Simulation summary

transition-state theory on r2SCAN+rVV10 gives a single Si adatom on Cu(110) (remark: this method missed its lab check on barriers) a rate per path of hopping in the easiest direction (25 °C) of 1e+07 s⁻¹, a rate per path of hopping in the easiest direction (100 °C) of 1.4e+08 s⁻¹, a rate per path of hopping in the easiest direction (250 °C) of 2.7e+09 s⁻¹ and a rate per path of hopping in the easiest direction (400 °C) of 1.4e+10 s⁻¹.
r2SCAN ΔSCF on r2SCAN+rVV10 geometries gives an S atom (in CH3O3S; bonded to 3 O and C; accepting an H bond from O) of reacted MeSO3H (split into CH3O3S (on Cu) and H (on O)) on bare Cu₂O(111) surface (θ = 0.81 nm⁻²) (remark: not checked against measurements; another termination may be more stable; the surface is metastable, as it has a lower form; includes a rearrangement of the slab; other products may be lower; less sure, as electrons probably drifted into a level that the hole pulls down) a core-level S 2p3/2 binding-energy shift (relative to S bonded to 3 O and C in gaseous MeSO3H) of -1.63 eV and a final-state (screening) part of the S 2p3/2 shift (relative to S bonded to 3 O and C in gaseous MeSO3H) of -1.80 eV.
rev-vdW-DF2 predicts that SiH3 adsorbed on Si-terminated Mo3Si(110) precovered with 14.8 Si per nm² (1.35 nm² cell) (remark: this method missed its lab check on clean surfaces; the surface itself rearranges; the layer has a lower arrangement that the search missed) has a formation energy (against SiH4(g) and H2(g)) of -0.54 eV and a change in adsorption energy from the clean surface (positive if weaker) of 0.64 eV.
PBEsol on HSE06 geometries gives the (Fe_Ga–Ge_Ga) defect complex in beta-Ga₂O₃ (charge 0, spin 2, on the Ga site with 4 O at a mean 1.84 Å and the Ga site with 6 O at a mean 2.00 Å, about C1 symmetry, nucleus: Ge with 4 O at 1.73 to 1.78 Å, part of the defect, 3.32 Å from the atom with the most spin) a quadrupole coupling eQVzz/h of ⁷³Ge of 24.7 MHz and a net spin on the atom (in its Voronoi cell) of 0.005 electrons.